Simulation summary

According to GGA-PBEsol, GaAl<sub>2</sub>P<sub>3</sub> (space group C222) has a polycrystalline transverse sound velocity of 4.036 km s⁻¹ and a Debye temperature from elastic constants of 489.4 K.
At the PBE0 level, cubic manganese hexafluorozirconate (-1% equibiaxial strain in (001)) (remark: without LO-TO splitting) shows a highest phonon wavenumber at q = 0 (without LO–TO splitting) of 659 cm⁻¹.
At the rev-vdW-DF2 level, Li2PdSb (space group F-43m) shows an average volume per atom of 16.6 Å³ per atom.
At the r2SCAN meta-GGA level, AgHg2AlTe4 (space group I-42m) (remark: without LO-TO splitting) shows a highest phonon wavenumber at q = 0 (without LO–TO splitting) of 295 cm⁻¹.
At the r2SCAN meta-GGA level, LaAgIn<sub>2</sub> (space group R3m) (at the lattice parameters of SrAgIn<sub>2</sub>) shows a mean nearest-neighbour (NN) spacing of 3.018 Å and an average distance from the La site to its 11 nearest neighbors of 3.547 Å.
According to PET-MAD-S 1.6+D3(BJ) (machine-learned potential), SnS2 (space group R-3m) has a lowest Γ-point phonon frequency excluding acoustic modes (imaginary reported as negative) of 24.25 cm⁻¹.
At the optB88-vdW level, Sr4SbPBr2 (space group I-4m2) shows a calculated band gap E<sub>g</sub> of 1.19 eV.
At the r2SCAN meta-GGA level, Au<sub>3</sub>Ni<sub>2</sub>In (space group P-6m2) (remark: without LO-TO splitting) shows a highest phonon wavenumber at q = 0 (without LO–TO splitting) of 246 cm⁻¹.
According to PBEsol+DMFT, NbRuAl (space group Cmcm) has a largest long-lived d-shell local moment in the paramagnetic state of 0.073 μB, a max. instantaneous d moment of 1.711 μB and a mass enhancement m*/m of 1.109.
According to GGA-PBEsol, Cu<sub>2</sub>SiSe<sub>3</sub> (space group Imm2) (0.5 GPa) has a lowest Γ-point phonon frequency excluding acoustic modes (imaginary reported as negative) of 50.87 cm⁻¹.
According to HSE06 hybrid DFT, Pt<sub>6</sub>SnSb (space group Fm-3m) has a calculated band gap E<sub>g</sub> of 0.00 eV.
At the GGA-PBEsol level, NaCd2InSe2S2 (space group Fmm2) shows an average volume per atom of 27.2 Å³ per atom.
According to BEEF-vdW, ordered NaMgSb<sub>0.5</sub>As<sub>0.5</sub> (space group P4/nmm) (superlattice period 2 + 2) has an electron band mass of 0.11 m0.
According to r2SCAN+SOC, HfScIn (space group P4/nmm) has an electronic DOS in a window of about ±0.2 eV centered on the Fermi energy of 0.857 states/eV per atom.
According to HSE06 hybrid DFT, CaRuN (space group P42/mmc) has a stiffness matrix element C33 of 132.1 GPa, a stiffness matrix element C44 of 50.84 GPa, a VRH Poisson's ratio of 0.274, a longitudinal acoustic velocity (polycrystalline average) of 6.389 km s⁻¹, a polycrystalline transverse sound velocity of 3.566 km s⁻¹ and a Debye temperature from elastic constants of 473.6 K.
According to GGA-PBEsol, CaHgSe2 (space group R-3m) has a lowest Γ-point phonon frequency excluding acoustic modes (imaginary reported as negative) of 62.68 cm⁻¹.
According to vdW-DF-cx, Ge<sub>2</sub>As<sub>2</sub>Te<sub>5</sub> (space group P-3m1) has an average volume per atom of 27.0 Å³ per atom.
According to DFT-LDA, ordered BaMg<sub>0.5</sub>Cd<sub>0.5</sub>Ga<sub>3</sub> (space group C222) has a formation energy per atom of -0.43 eV atom⁻¹.
According to MS2, Cs2OsZnC6N6 (space group Fm-3m) has an average volume per atom of 18.7 Å³ per atom.
At the r2SCAN meta-GGA level, TiTaNb2Mo4 (space group R-3m) (on the lattice of TiTaW2Mo4) shows a mean nearest-neighbour (NN) spacing of 2.730 Å and an average distance from the Nb site to its 8 nearest neighbors of 2.744 Å.
At the HISS level, ordered Sn<sub>0.0625</sub>Ge<sub>0.75</sub>Si<sub>0.1875</sub> (space group P3m1) (-3% equibiaxial strain in (0001)) shows a calculated band gap E<sub>g</sub> of 0.31 eV.
At the PET-OMat-S (machine-learned potential) level, LiAgGa2Te4 (space group I-4) (+1.2% uniaxial strain along [110]) shows a lowest Γ-point phonon frequency excluding acoustic modes (imaginary reported as negative) of 36.77 cm⁻¹.
At the r2SCAN+SOC level, lead(IV) sulfide (space group I4/mcm) shows an average volume per atom of 23.8 Å³ per atom.
At the HSE12 level, CaZnTe<sub>2</sub> (space group P-31m) (remark: doubtful: the cell and its end members may not have kept one structure) shows a CaTe–ZnTe mixing energy (P63/mmc endmembers as reference) of 81.27 meV/atom.
According to r2SCAN+SOC, Ta<sub>2</sub>MoAsP<sub>2</sub> (space group Amm2) has an average volume per atom of 15.9 Å³ per atom.
At the HSE06 hybrid DFT level, α-quartz silica shows a calculated band gap E<sub>g</sub> of 7.78 eV. Experiment gives it a band gap of 9.0 eV (quartz, approximate).
According to r2SCAN meta-GGA, MgAg2SnSe4 (space group P-42m) (on the lattice of MgAg2SnS4) (remark: without LO-TO splitting) has a highest phonon wavenumber at q = 0 (without LO–TO splitting) of 359 cm⁻¹.
According to LAK, ordered Ta<sub>0.5</sub>Nb<sub>0.5</sub>W (space group F-43m) (at the lattice parameters of TaW<sub>2</sub>Mo) (remark: doubtful) has a ⟨v<sub>F</sub>⟩ of 6.552 10⁵ m/s.
According to r2SCAN meta-GGA, TaNi<sub>5</sub> (space group Cmmm) (-0.75% equibiaxial strain in (001)) has an average volume per atom of 11.4 Å³ per atom.
According to optB86b-vdW, Ti<sub>3</sub>Ru<sub>3</sub>GeSi<sub>2</sub> (space group P-62m) has an average volume per atom of 14.6 Å³ per atom.
According to r2SCAN meta-GGA, K<sub>3</sub>H<sub>2</sub>F (space group P-3m1) has a cell parameter a of 3.904 Å, a c lattice constant of 9.564 Å, a ρ<sub>calc</sub> of 1.819 g/cm3, a mean nearest-neighbour (NN) spacing of 2.745 Å and a mean separation ⟨d⟩ between potassium and its 6 closest neighbors of 2.762 Å.
At the GGA-PBEsol level, CsCoS<sub>2</sub> (space group Immm) shows a longitudinal acoustic velocity (polycrystalline average) of 2.902 km s⁻¹, a polycrystalline transverse sound velocity of 1.436 km s⁻¹ and a Debye temperature from elastic constants of 162.5 K.